Relaxed structures from a DFT study of these cases:
- an O vacancy with added 2 F near the interface of HfO2/SiO2 on Si(001) (model 2)
- an O vacancy near the interface of HfO2/SiO2 on Si(001) (model 2)

They can include metastable forms and reference structures, such as a clean host or a free molecule. Learned potentials proposed many of the starting structures, and made any amorphous part.

A periodic cell (F2H4Hf33O129Si122), relaxed in r2SCAN:
290
Lattice="10.8885 0 0 0 10.8885 0 -0.2638 -0.329 39.0348" pbc="T T T"
O 7.94 8.013 0.211
O 2.737 8.097 0.265
O 2.653 2.606 0.366
Si 7.354 1.654 0.638
Si 1.65 6.918 0.599
Si 9.017 9.2 0.568
Si 1.565 1.449 0.745
Si 8.967 3.469 0.733
Si 6.828 6.906 0.688
Si 3.738 3.74 0.808
Si 3.836 9.219 0.756
Si 10.772 8.048 1.746
Si 5.458 2.551 1.861
Si 8.018 5.267 1.924
Si 10.762 2.56 1.973
Si 8.087 10.788 2.05
Si 2.613 5.342 2.082
Si 5.359 8.061 2.096
Si 2.661 10.758 2.056
Si 9.452 6.671 3.217
Si 4.083 1.242 3.327
Si 6.68 3.947 3.337
Si 1.206 9.37 3.28
Si 9.505 1.181 3.407
Si 1.197 3.976 3.359
Si 4.01 6.664 3.424
Si 6.69 9.469 3.413
Si 8.104 8.04 4.649
Si 2.653 2.612 4.656
Si 8.081 2.586 4.682
Si 5.353 5.285 4.75
Si 10.752 5.35 4.701
Si 2.591 8.045 4.687
Si 10.828 10.711 4.748
Si 5.34 10.793 4.779
Si 1.313 1.231 6.043
Si 6.735 6.684 6.042
Si 6.727 1.261 6.095
Si 3.973 3.952 6.097
Si 9.41 3.964 6.058
Si 1.25 6.689 6.067
Si 3.952 9.406 6.072
Si 9.435 9.375 6.087
Si 10.811 2.597 7.384
Si 2.613 5.338 7.438
Si 8.068 5.328 7.428
Si 5.342 8.035 7.398
Si 2.626 10.771 7.449
Si 8.072 10.761 7.436
Si 5.363 2.613 7.457
Si 10.797 8.032 7.457
Si 3.994 1.243 8.793
Si 9.451 1.248 8.771
Si 1.245 3.968 8.779
Si 6.714 3.998 8.82
Si 3.979 6.709 8.805
Si 9.426 6.668 8.804
Si 1.268 9.405 8.816
Si 6.702 9.38 8.779
Si 2.627 2.626 10.121
Si 8.132 2.648 10.146
Si 5.339 10.741 10.125
Si 10.769 10.751 10.149
Si 10.776 5.314 10.169
Si 5.342 5.365 10.175
Si 8.062 8.02 10.159
Si 2.625 8.06 10.211
Si 6.746 1.231 11.389
Si 1.251 1.256 11.443
Si 3.958 4.006 11.499
Si 1.219 6.674 11.546
Si 9.427 9.363 11.527
Si 9.457 3.997 11.611
Si 6.713 6.695 11.575
Si 4.006 9.434 11.572
Si 5.384 2.582 12.699
Si 2.574 -0.051 12.838
Si 8.053 10.779 12.791
Si -0.009 2.591 12.894
Si 2.584 5.338 12.915
Si 8.04 5.331 12.997
Si 10.733 7.993 12.961
Si 5.394 8.091 12.953
Si 9.457 1.19 14.121
Si 3.971 1.387 14.092
Si 6.615 3.855 14.21
Si 3.957 6.736 14.25
Si 1.26 9.43 14.2
Si 6.732 9.565 14.299
Si 1.341 3.875 14.365
Si 9.321 6.703 14.468
Si 4.943 4.973 15.392
Si 8.149 2.546 15.474
Si 3.387 3.197 15.5
Si 2.886 8.406 15.539
Si 10.618 10.605 15.506
Si 5.034 10.753 15.478
Si -0.008 5.312 15.599
Si 8.275 8.52 15.731
F 9.108 3.816 15.774
O 4.051 9.505 15.759
O 1.196 6.393 15.932
O 9.519 9.522 16.101
H 0.343 0.409 16.672
H 5.345 5.258 16.799
O 7.958 1.863 16.933
O 5.173 0.547 16.963
O 3.79 2.781 17.067
F 10.637 4.853 17.13
O 2.411 8.174 17.104
O 7.505 8.373 17.191
Si 1.449 6.92 17.435
Si 4.669 1.744 17.944
O 0.045 7.392 18.084
O 2.202 5.796 18.351
Si 7.577 1.475 18.47
O 7.536 -0.157 18.563
Si 7.596 9.123 18.634
O 6.081 2.128 18.69
O 3.592 1.427 19.137
O 4.098 7.312 19.14
O 8.955 8.63 19.368
O 4.209 9.892 19.396
O 8.675 2.044 19.515
Si 10.387 7.88 19.52
Si 3.11 6.131 19.648
O 6.419 8.526 19.607
Si 4.831 8.501 19.926
Si 3.66 0.263 20.224
O 4.11 5.003 20.209
O 0.627 8.73 20.24
O 9.977 6.57 20.45
O 10.524 3.748 20.572
O 6.715 5.769 20.692
Si 9.687 2.351 20.779
O 2.052 6.53 20.843
O 2.25 -0.177 20.945
O -0.139 1.083 20.928
Si 5.379 5.04 21.231
O 4.599 0.646 21.466
O 4.271 8.363 21.46
Hf 8.236 6.699 21.556
O 5.596 3.506 21.653
Hf 1.972 8.464 21.702
O 7.004 10.449 21.746
Hf 0.236 5.236 21.789
Si 1.018 0.495 21.887
O 8.824 2.374 22.163
O 9.105 8.613 22.212
Si 5.696 0.191 22.521
O 6.819 7.906 22.603
O 9.146 5.446 22.676
O 5.044 5.703 22.745
Si 7.699 9.304 22.674
O 0.678 9.973 22.666
O 1.622 1.574 22.884
O 0.576 7.311 22.932
O -0.033 3.777 23.108
O 2.047 4.993 23.094
O 6.073 1.465 23.464
O 2.916 8.157 23.522
Hf 5.403 3.517 23.59
Hf 4.921 7.679 23.599
O 5.382 9.949 23.675
Hf 9.101 3.268 23.905
Hf 10.378 8.809 24.01
Hf 1.61 3.169 24.102
O 8.1 9.962 24.102
O 3.683 2.779 24.29
O 7.201 3.952 24.255
Hf 1.971 6.516 24.448
O 8.967 7.662 24.954
Hf 6.677 0.345 25.228
O -0.133 2.365 25.177
O 3.828 6.493 25.155
O 8.266 1.813 25.253
O 6.15 7.477 25.256
O 0.682 5.185 25.361
O 0.061 10.204 25.401
O 0.666 7.786 25.586
O 5.227 4.332 25.844
O 9.105 4.445 25.886
O 2.042 3.269 26.124
Hf 9.99 6.296 26.113
O 5.834 1.91 26.15
Hf 9.812 0.788 26.271
Hf 3.928 2.701 26.396
Hf 7.177 3.56 26.384
Hf 7.528 8.514 26.401
O 5.705 9.994 26.437
O 8.216 10.446 26.549
Hf 5.179 6.257 26.741
Hf 0.226 3.664 27.007
Hf 1.208 9.382 27.138
O 3.348 0.928 27.247
O 3.107 8.747 27.214
O 6.853 5.197 27.514
O 8.981 7.517 27.459
O 9.735 2.282 27.663
O 6.297 7.734 27.813
O 0.08 0.019 27.869
O -0.182 5.494 27.86
Hf 4.496 10.091 28.123
O 3.84 6.167 28.237
O 7.246 2.764 28.292
O 3.876 3.463 28.301
O 1.116 2.69 28.519
O 0.752 7.965 28.453
O 6.472 10.091 29.063
Hf 2.899 1.851 29.159
O 2.33 10.004 29.191
Hf 9.931 7.083 29.283
Hf 2.728 7.685 29.261
O 4.611 0.804 29.433
Hf 10.52 1.341 29.433
Hf 7.171 4.46 29.507
O 8.62 0.738 29.641
Hf 6.607 1.242 29.565
O 4.471 8.574 29.631
O 8.876 5.407 29.74
Hf 6.424 8.099 29.848
Hf 4.136 4.752 29.988
O 5.94 6.005 29.977
O 8.561 8.396 30.056
O 5.65 3.171 30.248
O 1.511 1.216 30.481
O 2.722 6.009 30.518
O 2.903 3.246 30.794
O 10.509 10.443 30.793
O 10.499 2.809 31.026
O -0.158 6.397 30.991
O 1.814 8.191 31.078
Hf 1.64 10.159 31.179
Hf 8.529 10.285 31.24
O 7.85 3.765 31.356
O 6.999 1.076 31.505
Hf 9.701 4.677 31.561
O 6.792 9.148 31.658
Hf 1.39 2.695 32.012
O 4.954 4.733 32.126
O 3.384 10.346 32.06
Hf 6.134 2.856 32.305
Hf 1.548 6.499 32.251
O 0.802 4.55 32.483
O 5.351 7.424 32.617
O 4.655 1.617 32.846
O 1.14 0.724 32.911
Si 6.186 8.727 33.116
Si 4.739 5.995 33.159
O 8.855 10.334 33.215
Si 4.196 0.135 33.268
O 9.01 5.352 33.268
O 3.17 6.207 33.37
O 0.571 7.584 33.582
O 5.341 9.962 33.73
O 6.545 3.307 34.176
O 7.403 8.42 34.155
Si 1.684 0.914 34.428
O 1.608 2.611 34.384
O 5.616 5.753 34.485
O 3.171 0.335 34.553
Si 8.546 9.529 34.589
Si 9.249 5.13 34.839
O 10.206 3.806 34.997
Si 0.032 7.638 35.087
Si 6.398 4.531 35.2
O 9.913 8.903 35.219
Si 0.818 3.566 35.524
O 10.029 6.357 35.514
O 0.773 0.397 35.647
O 7.884 4.955 35.675
O 1.64 4.908 35.764
O 7.903 10.394 35.822
O 1.327 7.548 36.099
O 5.497 4.266 36.517
Si 1.936 6.179 36.744
O 0.75 2.668 36.867
O 3.555 6.199 36.927
Si 0.242 1.131 37.004
O 9.529 1.088 37.089
Si 8.351 -0.011 37.295
Si 4.688 5.203 37.551
O 7.128 0.698 38.119
O 1.161 5.902 38.16
O 8.988 9.66 38.184
O 0.854 0.469 38.339
H 9.086 3.528 38.384
O 5.756 6.08 38.397
O 3.925 4.142 38.48
H 4.205 9.49 38.587

A periodic cell (F2H4Hf33O129Si122), relaxed in r2SCAN:
290
Lattice="10.8885 0 0 0 10.8885 0 -0.2638 -0.329 39.0348" pbc="T T T"
O 7.949 7.994 0.172
O 2.742 8.074 0.228
O 2.661 2.58 0.33
Si 9.021 9.184 0.534
Si 7.351 1.637 0.614
Si 1.653 6.898 0.567
Si 1.569 1.43 0.719
Si 8.97 3.447 0.695
Si 6.837 6.888 0.654
Si 3.843 9.197 0.712
Si 3.741 3.718 0.774
Si 10.777 8.03 1.706
Si 5.461 2.532 1.83
Si 10.766 2.542 1.937
Si 8.025 5.246 1.885
Si 2.618 5.32 2.044
Si 2.67 10.733 2.016
Si 8.091 10.768 2.017
Si 5.366 8.041 2.056
Si 9.46 6.649 3.173
Si 1.215 9.345 3.238
Si 4.09 1.214 3.287
Si 6.691 3.926 3.299
Si 1.205 3.952 3.318
Si 9.514 1.158 3.368
Si 4.02 6.638 3.379
Si 6.697 9.444 3.374
Si 2.661 2.585 4.611
Si 8.093 2.564 4.64
Si 2.6 8.017 4.637
Si 8.112 8.014 4.604
Si 5.363 5.261 4.707
Si 10.761 5.327 4.651
Si 10.839 10.686 4.704
Si 5.346 10.765 4.738
Si 1.325 1.203 5.997
Si 6.738 1.233 6.043
Si 3.984 3.922 6.048
Si 9.43 3.943 6.008
Si 1.261 6.658 6.013
Si 6.747 6.656 5.996
Si 9.445 9.348 6.037
Si 3.958 9.372 6.024
Si 10.829 2.575 7.333
Si 5.376 2.581 7.402
Si 2.622 5.306 7.381
Si 8.086 5.303 7.375
Si 5.35 8.003 7.35
Si 10.81 8.001 7.397
Si 2.635 10.737 7.399
Si 8.08 10.733 7.382
Si 4.016 1.2 8.735
Si 9.46 1.228 8.706
Si 1.272 3.933 8.733
Si 9.442 6.646 8.749
Si 3.988 6.666 8.748
Si 6.707 9.354 8.724
Si 6.74 3.96 8.755
Si 1.272 9.37 8.759
Si 2.663 2.579 10.065
Si 8.14 2.608 10.097
Si 5.365 5.314 10.098
Si 10.793 5.284 10.103
Si 2.637 8.026 10.144
Si 8.074 8.006 10.097
Si 5.359 10.713 10.085
Si 10.764 10.725 10.073
Si 1.267 1.203 11.357
Si 6.766 1.197 11.37
Si 4.042 3.918 11.439
Si 9.472 3.964 11.541
Si 1.231 6.646 11.47
Si 6.721 6.662 11.481
Si 4.017 9.397 11.512
Si 9.396 9.389 11.47
Si 5.444 2.513 12.742
Si 2.583 -0.087 12.773
Si -0.001 2.525 12.795
Si 2.656 5.268 12.761
Si 10.715 8.019 12.837
Si 8.035 10.773 12.826
Si 8.023 5.293 12.9
Si 5.428 8.056 12.874
Si 9.49 1.2 14.125
Si 3.982 1.277 14.091
Si 4.016 6.661 14.114
Si 1.274 9.397 14.124
Si 1.419 3.784 14.181
Si 6.709 3.829 14.236
Si 9.247 6.736 14.302
Si 6.67 9.519 14.314
F 1.193 6.616 14.703
Si 0.118 5.435 15.132
Si 4.963 4.926 15.335
Si 3.412 3.132 15.442
Si 2.817 8.195 15.441
Si 8.31 2.623 15.549
Si 4.892 10.575 15.549
Si 10.647 10.56 15.458
Si 8.261 8.497 15.706
O 3.902 9.332 15.928
F 9.322 3.817 15.997
O 9.532 9.478 16.026
H 0.377 0.323 16.646
O 0.435 5.404 16.72
H 5.289 5.252 16.754
O 2.183 7.556 16.816
O 5.08 0.439 16.996
O 8.007 1.859 16.951
O 3.79 2.73 17.019
O 7.548 8.346 17.193
Si 1.212 6.516 17.579
Si 4.644 1.7 17.932
O 0.018 7.371 18.248
Si 7.586 1.458 18.474
O 6.073 2.088 18.642
O 2.115 5.622 18.596
Si 7.569 9.101 18.638
O 7.541 10.714 18.55
O 3.91 7.412 19.142
O 3.582 1.479 19.164
O 8.893 8.622 19.444
O 4.17 9.953 19.438
O 6.332 8.518 19.541
O 8.647 2.04 19.556
Si 10.338 7.91 19.644
Si 3.067 6.175 19.764
Si 4.761 8.536 19.926
Si 3.633 0.325 20.266
O 4.159 5.137 20.307
O 0.568 8.784 20.347
O 10.465 3.812 20.595
O 9.952 6.599 20.59
Si 9.646 2.404 20.823
O 6.773 5.799 20.797
O 2.222 -0.12 20.98
O 10.727 1.154 21.009
O 2.019 6.578 20.965
Si 5.415 5.107 21.326
O 4.577 0.691 21.512
O 4.264 8.381 21.483
O 5.584 3.558 21.714
Hf 8.254 6.704 21.732
O 6.982 10.472 21.736
Hf 1.95 8.523 21.773
Si 1.008 0.553 21.945
Hf 0.247 5.252 21.852
O 8.774 2.45 22.2
O 9.115 8.642 22.248
Si 5.696 0.227 22.54
O 6.832 7.968 22.677
Si 7.718 9.368 22.684
O 0.667 10.033 22.73
O 9.196 5.445 22.845
O 5.081 5.762 22.834
O 1.658 1.6 22.942
O 0.567 7.374 23.016
O 0.003 3.726 23.092
O 2.044 5.036 23.161
O 6.098 1.496 23.479
O 2.922 8.212 23.578
Hf 5.412 3.518 23.651
Hf 4.925 7.723 23.655
O 5.405 9.996 23.713
Hf 9.123 3.333 23.943
Hf 1.63 3.205 24.148
Hf 10.363 8.881 24.074
O 8.17 10.082 24.066
O 3.686 2.777 24.332
O 7.206 3.992 24.298
Hf 1.956 6.574 24.508
O 8.945 7.741 25.018
Hf 6.702 0.37 25.242
O -0.115 2.419 25.232
O 3.821 6.534 25.2
O 8.275 1.859 25.284
O 6.151 7.5 25.316
O 0.645 5.233 25.378
O 0.092 10.269 25.45
O 0.654 7.84 25.659
O 5.218 4.334 25.883
O 9.103 4.482 25.942
Hf 9.965 6.345 26.149
O 5.841 1.922 26.164
O 2.062 3.355 26.167
Hf 9.814 0.837 26.303
Hf 3.918 2.674 26.442
Hf 7.18 3.582 26.415
Hf 7.48 8.542 26.503
O 5.727 10.005 26.463
O 8.226 10.466 26.554
Hf 5.167 6.25 26.772
Hf 0.235 3.715 27.045
O 3.31 0.877 27.203
Hf 1.226 9.453 27.184
O 3.1 8.712 27.299
O 6.856 5.219 27.544
O 8.946 7.532 27.52
O 9.729 2.333 27.698
O 0.054 0.054 27.908
O -0.154 5.561 27.891
O 6.227 7.744 27.884
O 3.815 6.096 28.25
Hf 4.518 10.058 28.154
O 7.246 2.779 28.318
O 3.857 3.37 28.349
O 1.118 2.689 28.535
O 0.751 8.057 28.522
O 6.462 10.057 29.111
Hf 2.83 1.709 29.162
O 2.359 10.219 29.19
Hf 9.924 7.119 29.32
Hf 2.727 7.602 29.251
O 4.64 0.819 29.381
Hf 10.48 1.373 29.459
Hf 7.167 4.474 29.537
O 8.606 0.711 29.622
Hf 6.61 1.249 29.571
O 4.414 8.558 29.68
O 8.877 5.427 29.757
Hf 6.364 8.066 29.941
Hf 4.103 4.65 30.01
O 5.898 5.974 30.005
O 8.508 8.367 30.118
O 5.667 3.15 30.275
O 1.423 1.23 30.527
O 2.688 5.944 30.513
O 2.903 3.157 30.83
O 10.488 10.405 30.795
O -0.164 6.437 31.021
O 10.461 2.837 31.05
O 1.864 8.198 31.058
Hf 1.62 10.167 31.187
Hf 8.509 10.271 31.238
O 7.847 3.797 31.387
O 7.027 1.086 31.507
Hf 9.694 4.711 31.583
O 6.741 9.202 31.687
Hf 1.358 2.695 32.034
O 3.372 10.406 32.049
O 4.929 4.682 32.151
Hf 1.559 6.514 32.25
Hf 6.155 2.837 32.331
O 0.806 4.571 32.488
O 5.418 7.372 32.547
O 1.105 0.702 32.919
O 4.735 1.571 32.938
Si 4.755 5.976 33.142
Si 6.174 8.702 33.13
O 8.852 10.321 33.21
Si 4.186 0.109 33.301
O 9.005 5.394 33.287
O 3.197 6.252 33.354
O 0.588 7.611 33.579
O 5.257 9.863 33.776
O 6.608 3.327 34.181
O 7.402 8.405 34.155
Si 1.653 0.897 34.429
O 1.584 2.598 34.375
O 5.629 5.762 34.475
O 3.138 0.318 34.565
Si 8.546 9.519 34.583
Si 9.253 5.153 34.853
O 10.194 3.815 34.995
Si 0.048 7.65 35.085
Si 6.42 4.547 35.197
O 9.912 8.901 35.219
Si 0.806 3.564 35.517
O 10.06 6.363 35.523
O 0.736 0.388 35.643
O 1.644 4.901 35.737
O 7.891 4.997 35.699
O 7.894 10.391 35.803
O 1.349 7.552 36.089
O 5.5 4.254 36.492
Si 1.943 6.171 36.721
O 0.737 2.665 36.858
O 3.561 6.186 36.902
Si 0.218 1.131 36.997
O 9.506 1.095 37.085
Si 8.338 -0.018 37.277
Si 4.69 5.188 37.527
O 7.106 0.677 38.097
O 1.161 5.881 38.129
O 8.986 9.651 38.154
O 0.839 0.454 38.319
H 9.084 3.509 38.346
O 3.926 4.123 38.447
O 5.759 6.065 38.367
H 4.21 9.463 38.541

A periodic cell (F2H4Hf33O129Si122, charge +2), relaxed in r2SCAN:
290
Lattice="10.8885 0 0 0 10.8885 0 -0.2638 -0.329 39.0348" pbc="T T T"
O 7.947 8.005 0.185
O 2.738 8.091 0.241
O 2.654 2.594 0.341
Si 9.018 9.198 0.525
Si 7.348 1.648 0.599
Si 1.651 6.909 0.551
Si 6.83 6.899 0.644
Si 1.56 1.443 0.707
Si 8.966 3.462 0.681
Si 3.841 9.215 0.701
Si 3.737 3.734 0.763
Si 10.774 8.042 1.693
Si 5.458 2.547 1.816
Si 10.759 2.558 1.927
Si 8.02 5.258 1.876
Si 2.612 5.335 2.039
Si 5.362 8.057 2.049
Si 2.665 10.75 2.007
Si 8.087 10.783 2.011
Si 9.456 6.663 3.16
Si 1.21 9.36 3.224
Si 4.084 1.234 3.272
Si 6.684 3.94 3.288
Si 1.196 3.967 3.31
Si 9.507 1.175 3.359
Si 4.014 6.655 3.37
Si 6.69 9.46 3.366
Si 2.654 2.601 4.598
Si 8.084 2.579 4.629
Si 10.752 5.341 4.644
Si 2.593 8.035 4.626
Si 8.108 8.027 4.591
Si 5.357 5.278 4.695
Si 10.834 10.701 4.691
Si 5.335 10.786 4.723
Si 1.317 1.219 5.984
Si 6.726 1.248 6.029
Si 3.977 3.94 6.035
Si 9.415 3.957 6.001
Si 1.253 6.677 6.001
Si 6.741 6.672 5.985
Si 3.948 9.396 6.011
Si 9.44 9.363 6.024
Si 10.816 2.586 7.319
Si 5.351 8.034 7.328
Si 5.367 2.597 7.389
Si 2.616 5.328 7.367
Si 8.072 5.315 7.373
Si 10.8 8.014 7.388
Si 8.07 10.748 7.363
Si 2.62 10.752 7.392
Si 4.008 1.214 8.719
Si 9.445 1.236 8.691
Si 1.256 3.955 8.708
Si 3.986 6.706 8.719
Si 9.432 6.66 8.743
Si 6.713 9.37 8.716
Si 6.725 3.969 8.755
Si 1.255 9.385 8.757
Si 2.641 2.595 10.031
Si 8.139 2.614 10.09
Si 10.78 5.296 10.094
Si 5.357 5.364 10.073
Si 2.639 8.048 10.133
Si 8.072 8.018 10.103
Si 5.359 10.733 10.066
Si 10.721 10.721 10.072
Si 1.22 1.23 11.311
Si 6.764 1.201 11.363
Si 3.979 3.999 11.376
Si 1.221 6.669 11.45
Si 9.463 3.978 11.538
Si 6.725 6.673 11.489
Si 4.03 9.417 11.495
Si 9.38 9.376 11.516
Si 5.469 2.656 12.615
Si 2.537 -0.081 12.695
Si -0.007 2.547 12.791
Si 2.595 5.301 12.766
Si 8.062 5.332 12.923
Si 5.399 8.038 12.874
Si 10.771 8.014 12.869
Si 7.999 10.769 12.868
Si 3.795 1.588 13.761
Si 9.519 1.169 14.12
Si 3.994 6.619 14.099
Si 1.303 9.418 14.142
Si 1.394 3.837 14.22
Si 6.694 3.88 14.238
Si 6.765 9.339 14.349
Si 9.377 6.723 14.363
F 4.702 0.428 14.753
Si 10.659 5.038 15.333
Si 4.956 4.946 15.393
Si 2.771 8.098 15.404
Si 8.26 2.553 15.489
Si 3.396 3.172 15.458
Si 10.683 10.565 15.503
Si 8.372 8.426 15.775
F 9.409 3.867 15.868
Si 5.128 10.119 15.912
O 3.881 9.129 16.073
O 9.586 9.474 16.07
O 1.933 7.346 16.562
H 0.417 0.357 16.668
O 0.352 5.236 16.805
H 5.289 5.298 16.8
O 3.862 2.49 16.885
O 8.086 1.939 16.958
O 5.122 0.22 17.161
O 7.568 8.329 17.201
Si 1.133 6.401 17.602
Si 4.68 1.591 17.968
O -0.022 7.279 18.273
Si 7.646 1.461 18.49
O 2.168 5.596 18.539
O 7.606 10.717 18.479
O 6.113 2.061 18.579
Si 7.59 9.103 18.663
O 3.873 7.443 19.068
O 3.603 1.484 19.176
O 8.916 8.629 19.428
O 4.131 9.963 19.43
O 6.3 8.553 19.484
O 8.683 2.046 19.558
Si 3.083 6.187 19.745
Si 10.331 7.872 19.688
Si 4.728 8.543 19.904
Si 3.613 0.321 20.297
O 4.218 5.192 20.267
O 0.59 8.759 20.309
O 10.473 3.832 20.576
O 9.923 6.583 20.632
O 6.813 5.788 20.835
Si 9.667 2.433 20.861
O 2.011 6.555 20.92
O 2.199 -0.109 20.976
O 10.73 1.172 21.045
Si 5.43 5.123 21.349
O 4.243 8.358 21.445
O 4.584 0.675 21.513
O 5.55 3.566 21.719
O 6.978 10.439 21.707
Hf 8.268 6.664 21.843
Hf 1.938 8.498 21.793
Hf 0.27 5.234 21.9
Si 1.003 0.547 21.979
O 8.75 2.488 22.196
O 9.119 8.613 22.227
Si 5.71 0.203 22.538
O 6.84 7.962 22.702
Si 7.736 9.359 22.674
O 0.658 10.007 22.717
O 5.084 5.785 22.838
O 9.26 5.417 22.931
O 1.684 1.555 22.986
O 0.578 7.359 23.003
O 0.034 3.643 23.05
O 2.044 5.032 23.16
O 6.126 1.474 23.457
O 2.932 8.201 23.572
Hf 5.43 3.471 23.666
Hf 4.937 7.712 23.695
O 5.42 9.976 23.708
Hf 9.152 3.332 23.97
O 8.217 10.105 24.024
Hf 10.359 8.884 24.105
Hf 1.649 3.192 24.165
O 3.692 2.758 24.333
O 7.222 3.983 24.288
Hf 1.958 6.571 24.526
O 8.938 7.74 25.014
Hf 6.729 0.358 25.242
O -0.098 2.417 25.244
O 3.823 6.532 25.211
O 8.292 1.851 25.285
O 6.157 7.487 25.338
O 0.634 5.218 25.352
O 0.109 10.268 25.458
O 0.65 7.829 25.647
O 5.225 4.323 25.876
O 9.104 4.473 25.945
O 5.846 1.919 26.117
O 2.081 3.372 26.173
Hf 9.962 6.336 26.15
Hf 9.827 0.833 26.317
Hf 7.184 3.577 26.418
Hf 3.924 2.654 26.454
Hf 7.465 8.53 26.546
O 5.744 10.001 26.465
O 8.243 10.447 26.535
Hf 5.164 6.228 26.794
Hf 0.247 3.71 27.059
O 3.312 0.859 27.199
Hf 1.248 9.463 27.218
O 3.112 8.686 27.307
O 6.859 5.21 27.547
O 8.942 7.513 27.525
O 9.732 2.335 27.704
O 0.055 0.055 27.918
O -0.14 5.56 27.882
O 6.203 7.732 27.907
Hf 4.53 10.028 28.164
O 7.231 2.761 28.309
O 3.81 6.066 28.26
O 3.871 3.343 28.356
O 1.129 2.678 28.537
O 0.75 8.05 28.523
O 6.469 10.032 29.116
Hf 2.833 1.685 29.167
O 2.351 10.209 29.177
Hf 9.922 7.109 29.33
Hf 2.725 7.576 29.259
O 4.641 0.791 29.382
Hf 10.476 1.37 29.471
Hf 7.172 4.454 29.545
O 8.604 0.699 29.616
Hf 6.609 1.232 29.576
O 4.406 8.541 29.698
O 8.888 5.404 29.751
Hf 4.105 4.625 30.023
O 5.901 5.948 30.01
Hf 6.352 8.04 29.979
O 8.498 8.343 30.13
O 5.672 3.127 30.285
O 1.42 1.214 30.529
O 2.692 5.926 30.525
O 2.907 3.133 30.835
O 10.483 10.394 30.795
O -0.162 6.425 31.026
O 10.463 2.83 31.054
O 1.861 8.185 31.057
Hf 1.611 10.154 31.194
Hf 8.505 10.259 31.237
O 7.849 3.788 31.393
O 7.035 1.072 31.51
Hf 9.696 4.701 31.589
O 6.734 9.205 31.697
Hf 1.359 2.683 32.037
O 3.363 10.401 32.051
O 4.926 4.661 32.157
Hf 6.16 2.817 32.34
Hf 1.562 6.504 32.255
O 0.81 4.56 32.497
O 5.44 7.349 32.526
O 1.095 0.691 32.922
O 4.748 1.546 32.954
Si 4.76 5.964 33.137
Si 6.17 8.687 33.135
O 8.854 10.311 33.209
Si 4.18 0.09 33.309
O 9.007 5.39 33.292
O 3.206 6.257 33.357
O 0.585 7.61 33.579
O 5.235 9.829 33.786
O 6.613 3.318 34.189
O 7.398 8.398 34.162
Si 1.647 0.885 34.43
O 1.583 2.586 34.38
O 5.63 5.758 34.475
O 3.128 0.302 34.571
Si 8.544 9.512 34.578
Si 9.254 5.15 34.856
O 10.194 3.81 35.004
Si 0.043 7.649 35.081
Si 6.427 4.545 35.194
O 9.905 8.897 35.229
Si 0.809 3.56 35.513
O 10.066 6.357 35.53
O 0.724 0.384 35.646
O 1.652 4.894 35.738
O 7.893 4.997 35.707
O 7.893 10.396 35.798
O 1.345 7.557 36.09
O 5.506 4.258 36.498
Si 1.942 6.175 36.704
O 0.74 2.667 36.864
O 3.559 6.2 36.902
Si 0.212 1.137 36.99
O 9.499 1.11 37.1
Si 8.334 -0.007 37.263
Si 4.689 5.2 37.511
O 7.1 0.682 38.096
O 1.167 5.886 38.127
O 8.981 9.667 38.156
O 0.827 0.459 38.322
H 9.087 3.534 38.339
O 3.924 4.143 38.449
O 5.75 6.078 38.369
H 4.21 9.484 38.534
